Simulation summary

SiCl2 on the Ni/Si-terminated (111) surface of NiSi was studied in RPBE//rev-vdW-DF2 (remark: the same calculation in rev-vdW-DF2 missed its lab check on binding energies), where its harmonic Gibbs free energy of adsorption at 10 Pa and 200 °C equals -0.47 eV, its harmonic Gibbs free energy of adsorption at 10 Pa and 300 °C equals -0.21 eV and its harmonic Gibbs free energy of adsorption at 10 Pa and 400 °C equals 0.04 eV.

decomposition of adsorbed AlH(CH3) to adsorbed AlH and adsorbed CH3 on Al/Rh-terminated RhAl(110) was studied in harmonic transition-state theory on rev-vdW-DF2 (remark: this method missed its lab check on barriers; the barrier may be far too high, as the path may not begin at the reactant's lowest pose), where its 300 °C reverse rate constant per site at unit coverages, log10(k/s⁻¹) equals 8.7.

HCl on clean GaAs(110) (non-dissociative adsorption, θ = 0.74 nm⁻²) was studied in HSE06-D3//r2SCAN+rVV10 (remark: the same calculation in r2SCAN+rVV10 missed its lab check; at best metastable, as a reacted form is lower in r2SCAN+rVV10), where its Ead (negative values indicate attraction to the surface) equals -0.36 eV.

H2 adsorbed on a full inhibitor layer of HCOOH (bound by HCOOH → CHO2* + ½ H2; 6.7 per nm²) on clean Cu(111) (1.48 nm² surface unit cell) was studied in rev-vdW-DF2//r2SCAN+rVV10 (remark: r2SCAN+rVV10 missed its lab check on layers' densities and losses), where its molecular adsorption energy (negative if bound) equals -0.10 eV.

A Co-for-Si substitution (Co_Si) in 4H-SiC (4H polytype, charge -2, spin 3/2, on the hexagonal site of Si, about C3v symmetry, nucleus: Si with 4 C at 1.82 to 1.91 Å, 3.07 Å from the atom with the most spin, mean of 3 alike) was studied in r2SCAN on HSE06 geometries (remark: the isotropic part lacks core polarization), where its ²⁹Si a_iso equals -4.47 MHz and its b(²⁹Si) (A∥ = a + 2b) equals -0.51 MHz.

Within scalar-relativistic r2SCAN, the isolated neutral B–Ti diatomic system (in the lowest electronic state located) is found to have an E_HOMO at R = 0.8 Å of -1.46 eV, an E_HOMO at R = 0.9 Å of -1.80 eV, an E_HOMO at R = 1 Å of -3.32 eV, an E_HOMO at R = 1.1 Å of -3.82 eV, an E_HOMO at R = 1.2 Å of -4.14 eV and an E_HOMO at R = 1.3 Å of -4.07 eV.

A free-standing [110] NW (diameter 0.43 nm) of NbAs in I41md, tetragonal (4 atoms per unit cell, composition Nb2As2, T = 300 K, transport along the wire axis) was studied in PBEsol on rescaled r2SCAN geometries (remark: not checked against measurements), where its Sharvin conductance at a Fermi-level offset of -0.2 eV equals 1.62 G₀, its Sharvin conductance at a Fermi-level offset of -0.1 eV equals 1.51 G₀, its Sharvin conductance at a Fermi-level offset of +0.1 eV equals 2.20 G₀ and its Sharvin conductance at a Fermi-level offset of +0.2 eV equals 2.07 G₀.

An In atom (with a share of the trapped electrons; neighbours O at 2.21, 2.28, 2.32 and 2.48 Å; nearest metal Ga at 2.95 Å; 1.77 Å from the defect) at an O vacancy (charge 0; the missing O was bonded to 2 In and 2 Ga; nearest metals Ga at 1.8 Å, In at 1.8 Å, Ga at 2.2 Å, In at 2.8 Å and Ga at 3.5 Å) in non-crystalline In-Ga oxide of metal composition In:Ga = 1:2 was studied in HSE06 on r2SCAN geometries (remark: such values missed their lab check, which had only other elements; a learned potential made the glass; includes a lasting rearrangement of the glass; the sign means little, as η is near 1), where its ¹¹⁵In NQCC (C_Q) equals -111 MHz and its quadrupole asymmetry parameter η equals 0.84.

Within HSE06 ΔSCF on r2SCAN+rVV10 geometries, a surface N atom (bonded to 3 Ga, and to Hf of the adsorbate; level with the adsorbate-free surface's top heavy atom) beside the adsorbed product of the step Hf(NMe2)4 → Hf(NMe2)3* + NMe2* on clean (10-10) surface of GaN (surface coverage 1.01 nm⁻²) (remark: its lab check passed, but had no case like this; the product may have lower forms) is found to have an EB(N 1s) (adsorbate-free surface E_vac = 0, calibrated to one experimental line) of 401.51 eV and a binding energy offset of the nitrogen 1s photoemission peak from the substrate's own peak of -0.27 eV.

Within optB88-vdW//r2SCAN+rVV10, the reaction Ru(EtCp)2 → Ru(EtCp)* + EtCp* (Ru(EtCp)2 = bis(ethylcyclopentadienyl)ruthenium) on (0001)-oriented Ru with a (2×2) superstructure of hcp-bound O (one O per four surface Ru atoms) (1.01 nm² surface unit cell) (remark: r2SCAN+rVV10 missed its lab check on barriers; a structure isn't fully relaxed; the saddle may be that of another motion) is found to have a saddle-point energy relative to the isolated reactants of 0.41 eV.

the isolated neutral As–Pt diatomic system (lowest electronic state found, positive when Pt carries the partial positive charge) was studied in scalar-relativistic r2SCAN, where its dipole moment at a separation of 1.4 Å equals -0.34 D, its dipole moment at a separation of 1.5 Å equals -0.09 D, its dipole moment at a separation of 1.6 Å equals 0.06 D, its dipole moment at a separation of 1.8 Å equals 0.16 D and its dipole moment at a separation of 2 Å equals 0.06 D.

the aqueous-phase Ge–Ge cleavage reaction of GeH(GeH3)2-GeH3 (a cluster model for Ge) with HF (direct mechanism with no adduct intermediate, 3 additional explicit waters, etchant concentration 1 mol/L) was studied in ωB97M-V/C-PCM//B3LYP-D4 (remark: this method missed its lab check; the change with temperature is unreliable; ωB97M-V's barriers for Ge and SiGe are far above those from measured etch rates), where its log10 of the reaction rate per bond in 1/s from the Eyring equation at 80 °C with 1 M etchant equals -14.9.

A Mo-for-In substitution (Mo_In) in zinc-blende InP in F-43m, cubic (charge state +1, 2 unpaired electrons, free-carrier scattering neglected, defect concentration 1 × 10²⁰ cm⁻³) was studied in HSE06 (partly with r2SCAN force constants) + T-matrix and Boltzmann transport (remark: the same calculation in r2SCAN missed its lab check on dopants that give free carriers; the defect's scattering is probably a little low; leaves out scattering by the defect's spin or reorientation), where its drop in κ_lat at room temperature equals 44 % and its defect-induced thermal resistivity at room temperature equals 11 m K/kW.

The complex formed by a Hf-for-Si substitution and a H interstitial defect (Hf_Si–H_i) in quartz (SiO2) in P3221, trigonal (charge +1, C1 symmetry, local vibrational mode: the only one found about its light atoms, mainly a stretch of O-H) was studied in DFT (r2SCAN) (remark: further local modes may be missing; rough, as the stretch pulls hard on its neighbours), where its harmonic frequency ω equals 3248 cm⁻¹, its harmonic vibrational frequency of the deuterated defect (H → D) equals 2368 cm⁻¹ and its ¹⁸O-labelled mode wavenumber in the harmonic approximation (label replacing one ¹⁶O at 0.99 Å from the H of the defect) equals 3237 cm⁻¹.

Within r2SCAN on r2SCAN+rVV10 geometries, C substituting for N at the 180° domain wall on (10-10) in wurtzite AlN (IDB* zigzag inversion boundary, net charge -1 on the defect, defect density on the wall 1 per 185 Å², wall moving as a whole flat front) (remark: not checked against measurements; uncorrected for its images' field, which can attract the wall) is found to have a domain-wall step barrier through the defect, easier direction of 5.669 eV, a ΔE‡ of the domain-wall step through the defect, harder direction of 5.763 eV, a ΔE_barrier for the DW to pass the defect, overall, easier direction of 6.050 eV and a ΔE_barrier for the DW to pass the defect, overall, harder direction of 6.070 eV.

the aqueous cleavage of the Si-H bond of Si(SiH3)(CH3)(OH)-H (a cluster model of silicon with carbon) by OH⁻ (associative pathway, 3 additional explicit waters, etchant concentration 1 mol/L) was studied in LC-ωPBE-D3(BJ)/SMD//B3LYP-D4 (remark: this method missed its lab check), where its ΔG‡ at 25 °C (maximum rise in G from the reactants or any prior minimum) equals 59.8 kJ/mol and its log10 of the reaction rate per bond in 1/s from the Eyring equation at 25 °C with 1 M etchant equals 2.3.

Within hybrid DFT (HSE06), interstitial H next to interstitial O in InGaZnO4 in P2/m (with its cations ordered, net spin 1 μB at charge +2 and 0 μB at charge +1, in a metastable form at charge +1) (remark: the pair isn't bound at some charges; one vibration describes it poorly; from an extrapolated curve; such values missed their lab check) is found to have a Huang–Rhys factor on the q = +2 potential energy surface, starting from the q = +1 structure of 25.

C on N's site in wurtzite AlN in P63mc (neutral, 1 unpaired electron, 1e20 defects/cm³) was studied in r2SCAN + T-matrix and Boltzmann transport (remark: this method missed its lab check; leaves out scattering by the defect's spin or reorientation), where its κL (⊥ c, 300 K) equals 127 W/(m·K) and its lattice thermal conductivity along the c axis at room temperature equals 127 W/(m·K).

A Ca interstitial defect (Ca_i) in Si-I (net magnetization 1 μB (q = +1), 2 μB (q = 0)) was studied in HISS (remark: the spin is unsure; depends on the cell's size; such values missed their lab check), where its lattice relaxation energy in charge state +1, starting from the relaxed structure of charge state 0 equals 0.02 eV, its Huang–Rhys factor on the q = +1 potential energy surface, starting from the q = 0 structure equals 0.61, its effective mode energy in charge state +1, one-dimensional +1/0 configuration coordinate equals 30 meV, its lattice relaxation energy in charge state 0, starting from the relaxed structure of charge state +1 equals 0.01 eV, its Huang–Rhys factor on the q = 0 potential energy surface, starting from the q = +1 structure equals 0.53 and its effective mode energy in charge state 0, one-dimensional +1/0 configuration coordinate equals 27 meV.

Within DFT (r2SCAN), one extra H2O molecule (intact or dissociated into two OH groups) in amorphous In-Ga-Zn-O (In:Ga:Zn = 3:1:2) (at a site beside a void where it rests at charge 0 as two hydroxyls, with O bonded to In at 2.19 Å, In at 2.21 Å, In at 2.27 Å, and O bonded to Zn at 2.03 Å, In at 2.10 Å) (remark: a learned potential made the glass; not checked against measurements, and a related check on crystals missed; one site in one model; includes a lasting rearrangement of the glass) is found to have a relative energy of the two-OH form (intact molecule taken as zero) of -1.07 eV.

Within HSE06 on r2SCAN geometries, an In atom (neighbours O at 2.11, 2.12, 2.13, 2.15 and 2.19 Å; nearest metal Zn at 2.89 Å; 3.03 Å from the defect) at an O vacancy holding two H (charge +1; as two H on metals; the missing O was bonded to 1 Ga and 2 Zn; nearest metals Ga at 1.9 Å, Zn at 2.0 Å, Zn at 2.2 Å, Zn at 3.2 Å and Ga at 3.3 Å) in In-Ga-Zn oxide (amorphous, 1:1:2 metal atomic ratio) (remark: a learned potential made the glass; the structure isn't a minimum in HSE06; this form is never the stable one in HSE06) is found to have a s contribution to the local spin moment in the PAW sphere of -0.001 electrons, a p-electron spin moment of the atom within its PAW sphere of -0.002 electrons and a net spin of d character in the atom's projector augmented-wave sphere of 0.000 electrons.

PO* → O* + P* on Al-terminated Al3Ta(110) was studied in harmonic transition-state theory on RPBE//rev-vdW-DF2 (remark: the saddle is mainly another motion than the bond's breaking), where its log10 of the forward rate constant in s⁻¹ at 200 °C equals 10.5, its log10 of the forward rate constant in s⁻¹ at 300 °C equals 10.9, its log10 of the forward rate constant in s⁻¹ at 400 °C equals 11.1 and its 300 °C reverse rate constant per site at unit coverages, log10(k/s⁻¹) equals -0.5.

the NH2⁻ + B DEA channel of gaseous B(NH2) was studied in B2GP-PLYP-D3(BJ)//ωB97X-D3(BJ) (remark: not checked against measurements), where its thermochemical reaction threshold ΔE(0 K) equals 4.86 eV.

A surface Mo atom (bonded to H and 10 Mo, and to C of the adsorbate; level with the adsorbate-free surface's top heavy atom; one of 2 alike) beside the adsorbed product of the step NMe2* → MeN=CH2* + H* (earlier: NMe2 is adsorbed alone) on clean Mo(110) (surface coverage 0.89 nm⁻²) was studied in RPBE ΔSCF on r2SCAN+rVV10 geometries (remark: its lab check passed, but had no case like this; the product may have lower forms), where its binding energy Eb of the molybdenum 3d5/2 level with respect to the Fermi energy after calibration to one experimental line equals 227.72 eV and its binding energy offset of the molybdenum 3d5/2 photoemission peak from the substrate's own peak equals -0.17 eV.